Calculated properties

When trigonal ZnBeS₂ (space group P3m1, No. 156) (+3% uniaxial strain along [0001], other dimensions held) is calculated with LDA (VWN), the hole mass (harmonic mean over directions) is 0.518 m_e.
Experimentally, SiC (2H wurtzite, P63mc) at ambient pressure has a density of 3.2 g/cm³ (single crystal, X-ray density, X-ray diffraction). Experimentally, SiC (2H, P63mc) at ambient pressure has a = 3.087, c = 5.039 Å. We ran DFT-PBEsol on wurtzite SiC (at 3 GPa) and found that its lattice constant a is 3.068 Å, its lattice constant c is 5.035 Å, its density is 3.245 g/cm³, its mean distance to the nearest neighbour is 1.879 Å, its shortest distance from Si to its first shell of neighbours is 1.879 Å and its longest distance from Si to its first shell of neighbours is 1.892 Å.